| Formula | Space group | Case | Method | Result |
|---|---|---|---|---|
| willemite-II N4Si3 | I-43d | -3% biaxial strain in the (111) plane | GFN1-xTB (tight binding) | ΔE vs. the undeformed cell 26.08 meV per atom; mean biaxial stress (tension positive) -13.61 GPa |
| tetragonal ordered W0.75Mo0.25O3 | I4mm | at 2 GPa | r²SCAN | a 7.494 Å; unit-cell parameter c 7.895 Å; density 6.288 g/cc; average nearest-neighbor distance ⟨d_NN⟩ 1.818 Å; shortest W–neighbor distance in the first coordination shell 1.741 Å; largest W–ligand distance in the first coordination shell 1.899 Å |
| rhombohedral Li3Ni3O8Te | R-3m | -2.4% biaxial strain in the (0001) plane | GGA-PBE | net spin moment 0.3 Bohr magnetons per atom |
| tetragonal ordered Ge0.75Sn0.25 | P-4m2 | - | GGA-PBE | incompressibility 52 GPa |
| tetragonal Ga2InP3 | I-4m2 | - | PET-OMat-S (machine-learned potential) | Hill-averaged shear modulus G_H 40.45 GPa; modulus of elasticity (Hill average) 101.6 GPa; stiffness matrix element C11 129.3 GPa; stiffness matrix element C12 26.15 GPa; stiffness matrix element C13 51.30 GPa; stiffness matrix element C33 109.0 GPa |
| InAl3N4 | Cm | +0.5% uniaxial strain along [001] | HSE06@PBE | computed E_g^dir 3.459 eV |
| orthorhombic AlAs2Ga2Sb | Imm2 | - | r²SCAN | electron effective mass 0.07 mₑ |
| tetragonal CaO6PbSrTi | I-4 | -1.5% biaxial strain in the (001) plane | GGA-PBEsol | computed E_g^dir 1.799 eV |